{"formula": "a-GaZnO (Ga:Zn = 5:1)", "case": "Ga atom (neighbours O at 1.82, 1.83, 1.87 and 1.87 Å; nearest metal Ga at 3.05 Å; 4.28 Å from the defect) at an O vacancy holding one H (charge 0; as H on metal; the missing O was bonded to 3 Ga; nearest metals Ga at 1.7 Å, Ga at 2.2 Å, Ga at 2.3 Å, Zn at 3.2 Å and Ga at 3.5 Å)", "xc": "HSE06 on r2SCAN geometries", "remark": "not checked against measurements; a learned potential made the glass; this method's Ga and In couplings were 30 to 70% too small in two measured radicals; the isotropic part lacks core polarization; this form is never the stable one in HSE06", "isotropic average Tr(A)/3 of the ⁶⁹Ga hyperfine tensor [MHz]": 77.9, "principal hyperfine parameter A_ii(⁶⁹Ga), smallest by absolute value [MHz]": 75.3, "principal value of A(⁶⁹Ga) with the second-largest magnitude [MHz]": 75.3, "largest-magnitude principal value of the ⁶⁹Ga hyperfine tensor [MHz]": 83.2}